We ran MACE-MPA-0 (machine-learned potential) on a neutral B interstitial (Bᵢ) in Nb₂CO [P-6m2] (vs. pure elements, 36 atoms/cell) and found that its defect formation energy is -0.26 eV.
We ran PBE on MgCd₃S₂Te₂ [R3m] (remark: doubtful: the gap is so narrow that the bands may be inverted) and found that its m_h* (harmonic average over directions) is 0.228 m_0.
In experiments on BN (hexagonal, P63/mmc), the formation enthalpy is -254.4 kJ/mol (298 K). We ran optB88-vdW on BN (boron nitride) [Fmm2] (remark: doubtful: it includes the strain energy of another functional's geometry) and found that its formation energy per atom is -1.57 eV atom⁻¹.
We ran revPBE on the (100) face of rutile germanium dioxide (20.1 Å thick layer) and found that its IP is 8.08 eV.